DFT results

Within r2SCAN, La12Ni6P in Im-3, no. 204 is found to have an E_form of -0.30 eV atom⁻¹.
Within r2SCAN+U, KNa2UF6 in R3, no. 146 is found to have an E_form of -3.33 eV atom⁻¹.
Within r2SCAN, Cu5Au6Ga in Immm is found to have an E_form of -0.07 eV atom⁻¹.
Within r2SCAN+U, K2UI5 in Pnma, no. 62 is found to have an E_form of -1.52 eV atom⁻¹.
Na(O2)2 in P4/mbm, no. 127 was studied in r2SCAN, where its E_form equals -0.54 eV atom⁻¹.
Within r2SCAN, ZrRuAs in Pnma, no. 62 is found to have an E_form of -0.95 eV atom⁻¹.
CsNpV2O8 in C2/m, no. 12 was studied in r2SCAN, where its E_form equals -2.76 eV atom⁻¹.
Within r2SCAN+U, BiFe(AsO4)2 in I-4m2 is found to have an E_form of -1.40 eV atom⁻¹.
Rb3USn2S6 in C2/m, no. 12 was studied in r2SCAN+rVV10, where its E_form equals -1.26 eV atom⁻¹.
Ca2CmTaO6 in Pc, no. 7 was studied in r2SCAN, where its E_form equals -3.39 eV atom⁻¹.
Within r2SCAN, TiCrAlC in P6_3mc, no. 186 is found to have an E_form of -0.45 eV atom⁻¹.
TaNiAs2 in Pnma, no. 62 was studied in r2SCAN, where its E_form equals -0.46 eV atom⁻¹.
ZnInAlS4 in I-4, no. 82 was studied in r2SCAN, where its E_form equals -1.01 eV atom⁻¹.
Within r2SCAN, CsNaPtF6 in P312, no. 149 is found to have an E_form of -2.33 eV atom⁻¹.
manganese selenate in Cmcm, no. 63 was studied in r2SCAN+U, where its E_form equals -1.31 eV atom⁻¹.
Zr6Mn7 in C2/m was studied in r2SCAN, where its E_form equals -0.10 eV atom⁻¹.
Within r2SCAN+U, Cu6CoO8 in Fm-3m, no. 225 is found to have an E_form of -0.76 eV atom⁻¹.
Within r2SCAN, La3Zn4In2 in C2/m, no. 12 is found to have an E_form of -0.50 eV atom⁻¹.
Within r2SCAN, La2Pd3Al4Sn in P-4m2 is found to have an E_form of -0.81 eV atom⁻¹.
C10H12AgF4N2NbO3 in Cmme, no. 67 was studied in r2SCAN+rVV10, where its E_form equals -0.76 eV atom⁻¹.
Rb2KTcO4 in I-4, no. 82 was studied in r2SCAN, where its E_form equals -1.70 eV atom⁻¹.
RbBaNpO4 in I4mm was studied in r2SCAN+U, where its E_form equals -2.98 eV atom⁻¹.
Ca2MgSn5 in Pbam, no. 55 was studied in r2SCAN, where its E_form equals -0.38 eV atom⁻¹.
C6H8CdClO3P in C2/c, no. 15 was studied in r2SCAN+rVV10, where its E_form equals -0.60 eV atom⁻¹.